Formula	Case	Method	Result
aqueous [VO2(H2O)4]⁺	distorted octahedral, singlet	ωB97M-V/SMD//B3LYP-D4 with no outer waters	IAO-derived charge on the vanadium atom 1.41 e; mean q_IAO per H₂O ligand 0.17 e; mean IAO partial charge per oxo oxygen -0.55 e; IAO charge on the most positive H 0.450 e
[VOCl(OH)(H₂O)₂] species in an aqueous medium	distorted trigonal bipyramidal, doublet	ωB97M-V/SMD//B3LYP-D4 with no outer waters	IAO-derived charge on the vanadium atom 1.35 e; intrinsic atomic orbital (IAO) partial charge of the Cl ligand -0.62 e; IAO partial charge on the oxo oxygen -0.59 e; mean q_IAO per H₂O ligand 0.19 e; hydroxide ligand IAO charge -0.52 e; IAO charge on the most positive H 0.445 e
[VO(C₆H₅O₂)(OH)₂] species in an aqueous medium	tetrahedral, singlet, ligand bound by 1 phenolic O, protonated at phenolic O; ligand, in any protonation state: catecholate	ωB97M-V/SMD//B3LYP-D4 with no outer waters	IAO-derived charge on the vanadium atom 1.50 e; intrinsic atomic orbital charge on the catecholate ligand -0.35 e; IAO partial charge on the oxo oxygen -0.50 e; IAO group charge averaged over the hydroxide ligands -0.33 e; IAO charge on the most positive H 0.429 e
[VO₂(C₃H₂O₄)(H₂O)]⁻ dissolved in water	distorted trigonal bipyramidal, singlet, ligand bound by 2 carboxyl O; ligand, in any protonation state: malonate	ωB97M-V/SMD//B3LYP-D4 with no outer waters	IAO-derived charge on the vanadium atom 1.42 e; intrinsic atomic orbital charge on the malonate ligand -1.32 e; net charge on the water ligand from IAO population analysis 0.18 e; mean IAO partial charge per oxo oxygen -0.64 e; IAO charge on the most positive H 0.442 e
[VOF₃(OH)(H₂O)]⁻ dissolved in water	distorted octahedral singlet complex	ωB97M-V/SMD//B3LYP-D4 with no outer waters	IAO-derived charge on the vanadium atom 1.58 e; mean IAO partial charge on the F ligands -0.60 e; IAO partial charge on the oxo oxygen -0.47 e; hydroxide ligand IAO charge -0.39 e; net charge on the water ligand from IAO population analysis 0.07 e; IAO charge on the most positive H 0.419 e
[VOF₅]³⁻(aq)	octahedral, spin multiplicity 2	ωB97M-V/SMD//B3LYP-D4 with no outer waters	IAO-derived charge on the vanadium atom 1.55 e; mean IAO partial charge on the F ligands -0.75 e; IAO partial charge on the oxo oxygen -0.78 e; spin density condensed to the vanadium atom 1.05